Simulation summary

formula & space group & case & functional & remark & result & measured \\
\hline
rhombohedral Zn$_{2}$Fe$_{3}$Ge & R$\bar{3}$m & uud state & DFT-r2SCAN & - & average DOS within approximately ±0.2 eV of the Fermi level 0.599 states/eV per atom; spin polarisation in the vicinity of the Fermi level -22.62 %; maximum atom-resolved spin moment 2.445 μ_B & - \\
cubic RuPtP & F$\bar{4}$3m & (110) plane strained biaxially by -0.5% & rev-vdW-DF2 & - & average DOS within approximately ±0.2 eV of the Fermi level 0.345 states/eV per atom; Fermi-surface average of v$_{F}$ 8.390 10⁵ m/s & - \\
trigonal Ta$_{2}$TiSiC$_{4}$ & P3m1 & - & vdW-DF-C09 & - & average DOS within approximately ±0.2 eV of the Fermi level 0.474 states/eV per atom & - \\
trigonal Ag$_{3}$Sn$_{4}$ & P$\bar{3}$m1 & - & LAK & doubtful: the average over energy may be far from the value at the Fermi level itself, and can even change the other way & average DOS within approximately ±0.2 eV of the Fermi level 0.378 states/eV per atom & - \\
Ag3Cl5 & C2/m & - & DFT-PBEsol & - & average DOS within approximately ±0.2 eV of the Fermi level 0.296 states/eV per atom & - \\
tetragonal LiTiZr$_{2}$O$_{6}$ & I4/m & lattice parameters set to LiTiPb$_{2}$O$_{6}$ values & DFT-PBEsol & - & average DOS within approximately ±0.2 eV of the Fermi level 0.389 states/eV per atom; spin polarisation in the vicinity of the Fermi level 7.71 %; maximum atom-resolved spin moment 0.033 μ_B & - \\
cubic NiAgAs & F$\bar{4}$3m & - & WC & - & average DOS within approximately ±0.2 eV of the Fermi level 0.634 states/eV per atom; Fermi-surface average of v$_{F}$ 5.765 10⁵ m/s & - \\
tetragonal La$_{2}$Ru$_{4}$GeSb$_{3}$ & P$\bar{4}$m2 & lattice parameters set to La$_{2}$Ni$_{4}$GeSb$_{3}$ values & DFT (LDA) & doubtful & average DOS within approximately ±0.2 eV of the Fermi level 0.666 states/eV per atom & - \\
B8 AlP & - & (11$\bar{2}$0) plane strained biaxially by -1.5% & MS2 & - & average DOS within approximately ±0.2 eV of the Fermi level 0.101 states/eV per atom & - \\
tetragonal Sc$_{2}$OsPd & P4/mmm & - & DFT-r2SCAN & - & average DOS within approximately ±0.2 eV of the Fermi level 0.280 states/eV per atom; Hill-averaged shear modulus G$_{H}$ 65.58 GPa; E$_{VRH}$ 170.8 GPa; stiffness matrix element C11 254.2 GPa; stiffness matrix element C12 92.97 GPa; stiffness matrix element C13 97.55 GPa & - \\
HfZrTiTe6 & Cm & - & DFT (LDA) & - & average DOS within approximately ±0.2 eV of the Fermi level 0.360 states/eV per atom & - \\
tetragonal MoCuAl$_{2}$ & P4/mmm & (100) plane strained biaxially by -1.2% & DFT-r2SCAN & - & average DOS within approximately ±0.2 eV of the Fermi level 0.621 states/eV per atom; Fermi-surface average of v$_{F}$ 3.429 10⁵ m/s; E$_{strained}$ − E$_{unstrained}$ 2.337 meV atom⁻¹; average in-plane stress (σ$_{xx}$ + σ$_{yy}$)/2 (tensile > 0) -2.454 GPa & - \\
Cu3Ag3Sn2Sb2 & Pm & - & DFT-PBEsol & doubtful & average DOS within approximately ±0.2 eV of the Fermi level 0.394 states/eV per atom & - \\
orthorhombic VMn & Imma & - & DFT (LDA) & - & average DOS within approximately ±0.2 eV of the Fermi level 0.703 states/eV per atom; Fermi-surface average of v$_{F}$ 4.286 10⁵ m/s & - \\
rhombohedral Pd$_{3}$Pt$_{2}$Ni$_{3}$ & R3m & lattice parameters set to Fe$_{3}$Pt$_{2}$Ni$_{3}$ values & DFT-r2SCAN & - & average DOS within approximately ±0.2 eV of the Fermi level 0.662 states/eV per atom; spin polarisation in the vicinity of the Fermi level -37.89 %; maximum atom-resolved spin moment 1.002 μ_B & - \\
tetragonal Fe$_{4}$Pt$_{5}$Ni & P4/mmm & - & optPBE-vdW & - & average DOS within approximately ±0.2 eV of the Fermi level 0.911 states/eV per atom; spin polarisation in the vicinity of the Fermi level -39.11 %; maximum atom-resolved spin moment 2.896 μ_B & - \\
L12 TiPd$_{3}$ & Pm$\bar{3}$m & (111) plane strained biaxially by +2.4% & optB88-vdW & doubtful: the average over energy may be far from the value at the Fermi level itself, and can even change the other way & average DOS within approximately ±0.2 eV of the Fermi level 0.688 states/eV per atom; Fermi-surface average of v$_{F}$ 1.994 10⁵ m/s & - \\
hexagonal Lu$_{6}$PdIn$_{2}$ & P$\bar{6}$2m & lattice parameters set to Y$_{6}$PdIn$_{2}$ values & WC & - & average DOS within approximately ±0.2 eV of the Fermi level 1.284 states/eV per atom & - \\
monoclinic ordered Y$_{2}$Se$_{0.5}$Te$_{2.5}$ & C2/m & (010) plane strained biaxially by -1.2% & DFT-PBEsol & - & average DOS within approximately ±0.2 eV of the Fermi level 0.180 states/eV per atom; E$_{strained}$ − E$_{unstrained}$ 2.068 meV atom⁻¹; average in-plane stress (σ$_{xx}$ + σ$_{yy}$)/2 (tensile > 0) -0.859 GPa & - \\
V4CoNi4 & I4/mmm & - & DFT-r2SCAN & - & average DOS within approximately ±0.2 eV of the Fermi level 1.288 states/eV per atom & - \\
La2Cu3AlSn4 & P-4m2 & - & DFT-HSE06 & - & average DOS within approximately ±0.2 eV of the Fermi level 0.132 states/eV per atom & - \\
tetragonal MoRu$_{2}$Ni & P4/mmm & ε_[100] = -0.8%, uniaxial & DFT-r2SCAN & - & average DOS within approximately ±0.2 eV of the Fermi level 0.618 states/eV per atom; Fermi-surface average of v$_{F}$ 4.884 10⁵ m/s; E$_{strained}$ − E$_{unstrained}$ 0.877 meV atom⁻¹; σ (uniaxial, tension positive) -2.533 GPa & - \\
cubic NiPtPdCu & F$\bar{4}$3m & - & AM05 & - & average DOS within approximately ±0.2 eV of the Fermi level 1.253 states/eV per atom; Fermi-surface average of v$_{F}$ 2.055 10⁵ m/s; spin polarisation in the vicinity of the Fermi level -54.01 %; maximum atom-resolved spin moment 0.792 μ_B & - \\
cubic perovskite BaNbO$_{3}$ & - & (110) plane strained biaxially by +2% & DFT-HSE06 & - & average DOS within approximately ±0.2 eV of the Fermi level 0.176 states/eV per atom & - \\
trigonal CdSnS & P3m1 & (0001) plane strained biaxially by +1.2% & DFT-r2SCAN & - & average DOS within approximately ±0.2 eV of the Fermi level 0.311 states/eV per atom; Fermi-surface average of v$_{F}$ 7.021 10⁵ m/s; E$_{strained}$ − E$_{unstrained}$ 0.797 meV atom⁻¹; average in-plane stress (σ$_{xx}$ + σ$_{yy}$)/2 (tensile > 0) 0.518 GPa & - \\
tetragonal BaRhIrSn$_{2}$ & I$\bar{4}$m2 & - & mBEEF & - & average DOS within approximately ±0.2 eV of the Fermi level 0.354 states/eV per atom & - \\
cubic NbAu$_{2}$Zn & Fm$\bar{3}$m & lattice parameters set to NbRh$_{2}$Zn values & DFT-PBEsol & - & average DOS within approximately ±0.2 eV of the Fermi level 0.522 states/eV per atom; Fermi-surface average of v$_{F}$ 4.998 10⁵ m/s & - \\
hexagonal URhAl & P$\bar{6}$2m & - & DFT-r2SCAN & - & average DOS within approximately ±0.2 eV of the Fermi level 0.940 states/eV per atom; spin polarisation in the vicinity of the Fermi level 43.06 %; maximum atom-resolved spin moment 2.156 μ_B & ordered moment 0.94 μB (ZrNiAl type, for U, polarized neutron diffraction) \\
orthorhombic BaIrO$_{2}$ & Cmcm & (010) plane strained biaxially by +2% & r²SCAN+SOC & - & average DOS within approximately ±0.2 eV of the Fermi level 0.421 states/eV per atom; E$_{strained}$ − E$_{unstrained}$ 7.041 meV atom⁻¹; average in-plane stress (σ$_{xx}$ + σ$_{yy}$)/2 (tensile > 0) 3.058 GPa & - \\
orthorhombic TiRhPtCu & Pmmm & 4.5 GPa & SG4 & - & average DOS within approximately ±0.2 eV of the Fermi level 0.207 states/eV per atom; Fermi-surface average of v$_{F}$ 4.147 10⁵ m/s & - \\
hexagonal LaNiGe & P6$_{3}$/mmc & - & PBEsol+SOC & - & average DOS within approximately ±0.2 eV of the Fermi level 1.062 states/eV per atom & - \\
tetragonal Ag$_{2}$CoNiAl$_{4}$ & P4mm & - & rVV10 & - & average DOS within approximately ±0.2 eV of the Fermi level 0.304 states/eV per atom; spin polarisation in the vicinity of the Fermi level 8.81 %; maximum atom-resolved spin moment 0.557 μ_B & - \\